Boltzmann equation in PET-MAD, on a structure that the potential relaxed and DFT didn't, with Mg's mass set to 54.9 gives orthorhombic MgAlAsSe (space group Pmm2) (temperature: 300, mass of: Mg, mass: 54.9) a mean lattice thermal conductivity at 300 K by the Boltzmann equation in a learned potential, with one element's mass changed of 12.31 W/(m K), a lattice thermal conductivity in its best direction at 300 K by the Boltzmann equation in a learned potential, with one element's mass changed of 17.45 W/(m K), a lattice thermal conductivity in its worst direction at 300 K by the Boltzmann equation in a learned potential, with one element's mass changed of 8.84 W/(m K), a ratio of the best direction's lattice thermal conductivity to the worst's at 300 K by the Boltzmann equation in a learned potential, with one element's mass changed of 1.97, a mean lattice thermal conductivity with one isotope of each element at 300 K by the Boltzmann equation in a learned potential, with one element's mass changed of 12.76 W/(m K) and a mean width of the phonons, as a share of their frequency, at 300 K by the Boltzmann equation in a learned potential, with one element's mass changed of 0.59 %.